Calculated properties

According to DFT-PBEsol, a Si_{C} center in Nb2CN (P-6m2) (1/8 substitution) has a ΔE_sub of 3.82 eV.
At the HLE16 level, BaCa3Sb2O (I4mm) shows a CBM effective mass of 0.33 m0.
According to DFT (LDA), Ca3Cu7Zn2 (R-3m) has an average volume per atom of 15.1 Å³/atom.
According to DFT (r2SCAN), C49 TiSi2 has a density of states N(E) averaged over approximately EF ± 0.2 eV of 0.245 states/eV per atom.
At the DFT (r2SCAN) level, a Se_{Te} center in Sc7Te (Cmcm) (1/4 substitution) shows a density of states N(E) averaged over approximately EF ± 0.4 eV of 1.201 states/eV per atom.
According to PET-OMAD-S+D3(BJ) (machine-learned potential), a Sr_{Rb} center in ordered Rb0.8K0.2F (I4/m) (1/12 substitution) has a ΔE_sub of -1.54 eV.
According to PET-OMat-S (machine-learned potential), Co5Cu2 (C2/m) has an incompressibility of 177 GPa.
At the DFT (r2SCAN) level, FeCoPt2 (100) (I4/mmm) (slab thickness = 7.5 Å) shows a magnetic moment of 1.54 μB per atom.
At the DFT-PBEsol level, LaAg4 (Cmcm) shows an enthalpy of formation of -0.11 eV atom⁻¹.
At the hybrid DFT (HSE06) level, a Sb_{As} center (9-fold site) in SrRh6As4 (P-6m2) (1/12 substitution) shows a ΔE_sub of 0.37 eV.
According to SevenNet-0 (machine-learned potential), a neutral Va_{Br} center in a sheet of Bi2O2ClBr (biaxial strain ε∥ = -2%, cell size 24 atoms, pure-element references) has an E_f of 1.92 eV.
According to SevenNet-0+D3(BJ) (machine-learned potential), a H_{O} center in double perovskite Ba2MgUO6 (1/18 substitution) has a ΔE_sub of 3.96 eV.
According to SG4, the (010) surface of HfSnGe2O8 (Imm2) (9.9 Å film) has an electron affinity (EA) of 5.14 eV.
At the DFT (r2SCAN) level, Cu substituting for Sn in SnGe3Se3Te (R3m) (1 in 4) shows a unit-cell parameter a of 3.988 angstrom, a c-axis length of 45.19 angstrom, a mean dopant–neighbour distance over the 3 closest atoms of 2.347 angstrom and a change in average atomic volume of 0.115 %.
At the N12-SX level, the (100) surface of MgSeO4 (I-4) (5.4 Å film) (remark: doubtful: it includes the strain energy of another functional's geometry) shows a surface formation energy of 0.44 J m-2.
At the DFT (LDA) level, Mn4GaC2As (11-20) (P-6m2) (slab thickness = 7.3 Å) shows a vacuum work function of 4.59 eV.
According to r2SCAN+SOC, a W_{Sc} center (next to 3 As, 2 S and 1 Sb) in Sc6SbAs3S2 (P-1) (1/18 substitution) (remark: doubtful: it includes the strain energy of another functional's geometry) has a ΔE_sub of 4.90 eV.
At the DFT (r2SCAN) level, a (001)-cut slab of Ti2Co (approximately 10 Å thick, {100} in cubic notation) shows a magnetic moment of 0.49 μB per atom.
According to HISS, Ca2Sc2AlZn7 (Cmm2) (near configuration) (remark: doubtful: it includes the strain energy of another functional's geometry) has a pair interaction energy (negative = attractive) of -0.036 eV.
At the PBEsol+D3(BJ) level, the (11-20) surface of Zn4SSe3 (P3m1) (9.8 Å film) shows an electron affinity (EA) of 3.69 eV.
According to r2SCAN+rVV10, a neutral Va_{Al} center in MnCrAlO4 spinel (Imma) (28 atoms per supercell, pure elements as reference) has an E_f of 8.52 eV.
According to mTASK, Rb8Pt2As3P (Cm) has a density of states N(E) averaged over approximately EF ± 0.4 eV of 0.773 states/eV per atom.
According to r2SCAN+rVV10, Heusler MnCu2In (110) (slab thickness = 6.5 Å) (remark: doubtful) has a density of states N(E) averaged over approximately EF ± 0.2 eV of 0.414 states/eV per atom.
According to hybrid DFT (HSE06), As substituting for O in ilmenite CdSnO3 (R-3) (1 in 24) (remark: doubtful: it includes the strain energy of another functional's geometry) has a ΔE_sub of 6.03 eV.
At the r2SCAN+rVV10 level, a Ru_{Si} center in epsilon-FeSi (P213) (1/16 substitution) (remark: doubtful: the cells may be in different spin or electronic states, so their differences needn't come from the stated change) shows a ΔE_sub of 1.96 eV.
According to PET-OMat-S (machine-learned potential), La2PdCuGe2 (P-6m2) has an incompressibility of 76 GPa.
At the rVV10 level, MnI4 (P-1) shows a unit-cell parameter a of 6.899 angstrom, a unit-cell parameter b of 7.469 angstrom and a c-axis length of 7.474 angstrom.
According to HSE06+D3, a sheet of YFBr2 (Immm) (2 layers) has a cleaving energy of 0.13 J m-2.
At the DFT (LDA) level, a neutral Se_{Mo} center (next to 4 Se and 2 Te) in WMo3Se7Te (Pm) (24 atoms per supercell, pure elements as reference) (remark: doubtful: it includes the strain energy of another functional's geometry) shows an E_f of 4.24 eV.
According to DFT-PBEsol, Sr2Ir2Sn (C2/c) has an enthalpy of formation of -0.45 eV atom⁻¹.
At the DFT (r2SCAN) level, Ti6In2N (10-10) (P-3m1) (slab thickness = 20.4 Å) shows a density of states N(E) averaged over approximately EF ± 0.2 eV of 1.197 states/eV per atom.
At the r2SCAN+SOC level, an Y_{Sr} center in SrAuSbSe3 (P21/m) (1/4 substitution) shows a density of states N(E) averaged over approximately EF ± 0.4 eV of 0.154 states/eV per atom.